Simulation summary

scheelite-type yttrium orthovanadate; GW (G0W0@r2SCAN); theoretical band gap 4.7 eV; vs experimental value: YVO4 (I41/amd): band gap = 3.8 eV
SiGeN2O [No. 1], ε_biax = -0.75% in the (001) plane; DFT-PBEsol; energy relative to the unstrained cell 0.931 meV/atom; mean in-plane stress, positive in tension -1.601 GPa
Bi4Mg4Rb3Cs [No. 107]; DFT-PBEsol; hole mass (harmonic mean over directions) 0.393 m_e; shear modulus (Hill average) 11.68 GPa; Young's modulus (Hill average) 29.04 GPa; highest zone-centre vibration of the computed cell 240.4 cm⁻¹; energy of mixing from CsMgBi and RbMgBi in the P4/nmm structure 1.708 meV/atom; Poisson's ratio (Hill average) 0.243
ScInGe2O7 [No. 5]; r2SCAN+D3(BJ) (remark: doubtful: it includes the strain energy of another functional's geometry); energy of formation -2.3 eV/atom
Ga2V5ZrN2 [No. 38]; vdW-DF3-opt1; energy of formation -0.8 eV/atom
tungsten(VI) oxide [No. 129], [001], [110] shear strain component = +1.5%; vdW-DF3-opt1; lowest optical phonon at the zone centre (negative if imaginary) -157.3 cm⁻¹
Sn3MgPb2Se6 [No. 12]; DFT-HSE06; theoretical band gap 0.8 eV
Ti4C2GeZn [P-6m2]; BEEF-vdW; theoretical band gap 0.0 eV